Q: What does r²SCAN give for ordered B-for-In substitution (1 per 8 In sites) in indium phosphide (InP) (F-43m) (In7BP8 (F-43m), uncharged cell, stretched in the [111] direction with all other strains free to relax) (remark: the structure may change to another form before the highest stress)?
A: The strain energy (at 5.3% tensile strain) is 21.7 meV/atom, the strain energy (at 7.8% tensile strain) is 34.6 meV/atom, the strain energy (at 10.3% tensile strain) is 53.7 meV/atom, the strain energy (at 12.8% tensile strain) is 79.1 meV/atom, the strain energy (at 15.3% tensile strain) is 109.8 meV/atom and the strain energy (at 17.8% tensile strain) is 144.7 meV/atom.